Simulation summary

Calculations on the (001) face of cadmium antimonide (CdSb) (Pbca, No. 61) (8.5 Å film) with r2SCAN yield an ionisation energy of 4.73 eV.

With LDA, we obtain for a sheet of ordered W0.5Mo0.5O2 (Cm, No. 8) (2 layers) an ionisation energy of 6.70 eV.

Calculations on the (100) face of ordered Sn0.5Si0.5O2 (P-421m, No. 113) (8.9 Å film) with vdW-DF-cx yield an ionisation energy of 7.79 eV.

Calculations on the (001) surface of rock-salt CsCl (Fm-3m) (6.9 Å film) with PBEsol yield an ionisation energy of 5.79 eV. In the lab, CsCl (Pm-3m) shows an ionisation energy of 7.71 eV (photoelectric threshold).

With PBEsol+D3, we obtain for a sheet of SnSSe (P63mc, No. 186) (1 layer) (remark: doubtful) an ionisation energy of 6.24 eV.

Calculations on the (0001) face of hexagonal-diamond germanium (P63/mmc, No. 194) (10.1 Å film, hydrogen-capped) with PBE yield an ionisation energy of 4.39 eV.

Calculations on a sheet of Bi3SbTe6 (Cm, No. 8) (2 layers) with LDA yield an ionisation energy of 5.26 eV.

With r2SCAN, we obtain for a sheet of SnTiS4 (C2/m, No. 12) (2 layers) an ionisation energy of 6.67 eV.

With PBEsol, we obtain for the (100) surface of Ga5As2Sb3 (Imm2) (8.4 Å film) an ionisation energy of 4.69 eV.

Calculations on neutral Bi on the Te site (Bi(Te)) (site 4 of 4) in a sheet of InBi2SbS2Te4 (20-atom cell) with LAK (remark: doubtful) yield an ionisation energy of 5.05 eV.

Calculations on the (010) surface of Bi2Sb2Se3Te3 (Cm) (6.3 Å film) with PBEsol yield an ionisation energy of 4.71 eV.

With r2SCAN, we obtain for the (010) face of tantalum pentoxide (Ta2O5) (Cmmm, No. 65) (19.5 Å film) an ionisation energy of 5.86 eV.

Calculations on a (10-10) film of zinc sulfide (ZnS) (about 13 Å thick, with O for the outermost S) with PBEsol yield an ionisation energy of 5.67 eV.

With TPSS, we obtain for the (010) face of ordered Mg0.25Zn0.75S0.75Se0.25 (Cm, No. 8) (9.7 Å film) an ionisation energy of 6.12 eV.

With LAK, we obtain for the (010) face of Cd4PbS5 (C2/m, No. 12) (7.8 Å film) an ionisation energy of 5.28 eV.

With r2SCAN, we obtain for the (100) face of AlGa2As3 (Imm2, No. 44) (4.0 Å film) an ionisation energy of 5.63 eV.

Calculations on the (11-20) face of rosiaite (lead metaantimonate) (5.4 Å film) with r2SCAN yield an ionisation energy of 7.25 eV.

With HSE06, we obtain for the (11-20) face of 3R-copper indium oxide (5.0 Å film) an ionisation energy of 5.24 eV.

Calculations on the (110) surface of AgInTe2 (I-42d) (6.7 Å film) with HSE06@PBE yield an ionisation energy of 5.62 eV.

Calculations on the (11-20) face of ordered Ga0.5Al0.5P0.5Sb0.5 (P3m1, No. 156) (4.1 Å film) with PBEsol yield an ionisation energy of 5.47 eV.

Calculations on the (001) face of cristobalite-type germanium dioxide (P41212, No. 92) (9.1 Å film) with PBEsol yield an ionisation energy of 8.13 eV.

Calculations on the (110) face of InSc2N3 (I4/mmm, No. 139) (6.9 Å film) with PBE yield an ionisation energy of 4.08 eV.

With HSE06, we obtain for the (11-20) face of ordered AlAs0.5Sb0.5 (R3m, No. 160) (12.6 Å film) an ionisation energy of 5.38 eV.

With PBEsol, we obtain for the (11-20) face of Al2GaSb3 (P3m1, No. 156) (8.7 Å film) an ionisation energy of 4.77 eV.